{"compound": "ZrN", "space_group": "Fm-3m", "system": "interstitial B, most stable site, B takes a site of N and pushes that atom out, B next to 1 N, host N displaced off the lattice sites", "method": "r²SCAN", "vibrational energy ħω of B in the fixed host (lowest of three modes) [meV]": 72, "vibrational energy ħω of B in the fixed host (middle of three modes) [meV]": 72, "vibrational energy ħω of B in the fixed host (highest of three modes) [meV]": 109}
{"compound": "cubic platinum dialuminide", "space_group": "Fm-3m, No. 225", "system": "B bound to the Al vacancy, B adjacent to 3 Pt and 3 Al", "method": "r²SCAN", "vibrational energy ħω of B in the fixed host (lowest of three modes) [meV]": 33, "vibrational energy ħω of B in the fixed host (middle of three modes) [meV]": 46, "vibrational energy ħω of B in the fixed host (highest of three modes) [meV]": 46}